Calculated properties

We ran DFT (r2SCAN) on fluorite-type PtGa₂ [Fm3̄m] (+2% [001] uniaxial strain, lateral dimensions fixed) (remark: without LO-TO splitting) and found that its maximum zone-center phonon frequency (no LO-TO splitting) is 162 1/cm. We ran HISS on Ti4ZrRh [P4/mmm] (on the lattice of Hf4ZrRh) and found that its mean density of states in a window of roughly ±0.2 eV centred on E_F is 0.716 states/eV per atom. We ran RPA@PBEsol on tetragonal HfTiMoCo intermetallic [P4mm] (remark: doubtful: it includes the strain energy of another functional's geometry) and found that its ΔE_f is -0.2 eV/atom. When cubic Cd4 O1 S3 [P4̄3m] is calculated with DFT-PBEsol, the m_e* is 0.05 m_0. When LiPbBr3 [P21/m] is calculated with DFT (r2SCAN), the theoretical energy gap is 3.4 eV. We ran DFT (r2SCAN) on tetragonal ZrTi₃Co₄Si₄ (zirconium titanium cobalt silicide) [I4mm] and found that its crystal density is 5.926 g/cm³, its average nearest-neighbor distance is 2.402 Å, its unit-cell edge length a is 5.146 Å, its cell length c is 12.34 Å, its Zr–neighbour distance averaged over the 9 closest atoms is 2.722 Å and its Ti–neighbour distance averaged over the 9 closest atoms is 2.681 Å. When cubic Au₃In intermetallic [Pm3̄m] is calculated with sX-LDA, the mean density of states in a window of roughly ±0.2 eV centred on E_F is 0.251 states/eV per atom and the average Fermi velocity is 15.08 10⁵ m/s. We ran DFT (r2SCAN) on monoclinic TiRhCu intermetallic [C2/c] (biaxially strained by +4.5% in the (010) plane) and found that its atomic volume is 15 Å3/atom.